{"compound": "hydrogen-passivated (2×1) reconstruction of the silicon (001) surface, outside the reaction site", "system": "reaction AsH2C(CH3)3(g) → AsHC(CH3)3* + H* (dissociative adsorption) at the two atoms of one dimer (bare Si and bare Si), lateral cell area of 2.36 nm²", "method": "RPBE//r2SCAN+rVV10", "remark": "not checked against measurements", "adsorption energy before reaction (negative if bound) [eV]": -0.32, "reaction energy (from the separated reactants to the product) [eV]": -1.62}
{"compound": "α-cristobalite SiO2(101) surface with 4.9 single silanols/nm²", "system": "etch step (*O)2SiF2 + MeOH(g) → (*O)SiF2(OCH3) + *OH (MeOH breaking the Si-O back bond; once the site has reacted with 1 HF), 1.63 nm² slab model", "method": "RPBE//r2SCAN+rVV10", "remark": "not checked against measurements", "adsorption energy before reaction (negative if bound) [eV]": -0.39, "reaction energy (from the separated reactants to the product) [eV]": 0.59, "reaction energy (from the separated reactants to the product, at the best site found) [eV]": 0.15}